Computed values

According to DFT (PBEsol), a (100) slab of orthorhombic Cd₄ZnTe₅ (cadmium zinc telluride) [Imm2, #44] (d_slab = 9.2 Å) has an ionisation energy of 5.30 eV.
Experimentally, BaS (cubic, Fm-3m) has an ionisation energy of 4.9 eV (298 K, photoelectric threshold). At the hybrid DFT (HSE06) level, a NaCl-type BaS(110) slab (d_slab = 11.2 Å) shows an ionisation energy of 4.27 eV.
At the PW91+U level, a chalcopyrite CuAlS₂(110) slab (d_slab = 5.7 Å) shows an ionisation energy of 6.18 eV.
According to PBE0@PBE, a free-standing 2D crystal of Al₇GaTe₄Se₄ (remark: doubtful) has an ionisation energy of 5.90 eV.
According to HSEsol, the (100) surface of AgCuO [P4322] (8.8 Å film) has an ionisation energy of 6.23 eV.
According to DFT (PBE), a free-standing 2D crystal of HfSnMoS₆ (hafnium tin molybdenum sulfide) has an ionisation energy of 5.71 eV.
At the HSEsol level, a neutral B vacancy in a sheet of BSb (32-atom cell) (remark: doubtful: the k-points may have missed a band edge, or a crossing of bands) shows an ionisation energy of 5.65 eV.
At the hybrid DFT (HSE06) level, a rhombohedral Pb₂TeS(112̄0) slab [R3̄m, #166] (d_slab = 10.9 Å) shows an ionisation energy of 4.75 eV.
At the PBE+D3(BJ) level, a diamond-cubic Ge(001) slab [Fd3̄m, #227] (slab thickness 15.6 Å, H-passivated) shows an ionisation energy of 4.48 eV.
At the DFT (LDA) level, a sheet of BiSbSe3 [R3m] (1 layer) shows an ionisation energy of 5.66 eV.
According to DFT (PBEsol), an O3-type NaCrS₂(112̄0) slab [R3̄m, #166] (d_slab = 7.1 Å) has an ionisation energy of 3.97 eV.
At the DFT (PBEsol) level, the (010) surface of Cs2AuCuO2 [C2/m] (8.7 Å film) shows an ionisation energy of 2.54 eV.